Computed values

Crystal; Symmetry; Method; Density of states N(E) averaged over approximately E_F ± 0.2 eV [states/eV per atom]
hexagonal SrPtAg4; P-6m2; PBEsol+SOC; 0.302